First-principles data

With HSE06 ΔSCF on r2SCAN+rVV10 geometries, we obtain for a C atom (in C4H12N, which has no bond to the surface; bonded to 3 H and C; 2.0 Å below the adsorbate-free surface's top heavy atom) of reacted HNEt2 (turned into C4H12N (with H from the slab, with no bond to the surface)) on SiO₂ (amorphous, 4.1 surface OH per nm²) (θ = 0.69 nm⁻²) (remark: its lab check passed, but had no case like this; one small patch, and a learned potential made the glass; the surface is metastable, as it has a lower form; other products may be lower) a core-level C 1s binding energy (from the vacuum level of the adsorbate-free surface, calibrated to one measured line) of 290.42 eV.

Calculations on a C atom (bonded to 3 H and Si; one of 2 alike) of intact adsorbed SiMe2(NMe2)2 on clean Ru(0001) surface (θ = 0.99 nm⁻²) with r2SCAN ΔSCF on r2SCAN+rVV10 geometries (remark: its lab check passed, but had no case like this; the hole is probably overscreened in this small cell) yield a core-level C 1s binding energy (from the Fermi level, calibrated to one measured line) of 284.51 eV.

Calculations on a C atom (bonded to H and 2 C, and to Mo of the surface; one of 2 alike) of intact adsorbed Pt(MeCp)Me3 on clean Mo(110) surface (θ = 0.89 nm⁻²) with r2SCAN ΔSCF on r2SCAN+rVV10 geometries (remark: its lab check passed, but had no case like this; partly dissociated, with a bond stretched by over 18%) yield a core-level C 1s binding energy (from the Fermi level, calibrated to one measured line) of 283.56 eV.

Calculations on a C atom (in C8H10O2Ru; bonded to O and Ru, and to 2 W of the surface) of the adsorbed product of the step Ru(dmbd)(CO)3 → Ru(dmbd)(CO)2* + CO* (dmbd = 2,3-dimethylbutadiene) on bare W(110) (coverage 0.88 per nm²) with RPBE ΔSCF on r2SCAN+rVV10 geometries (remark: its lab check passed, but had no case like this; the product may have lower forms) yield a core-level C 1s binding energy (from the Fermi level, calibrated to one measured line) of 284.97 eV.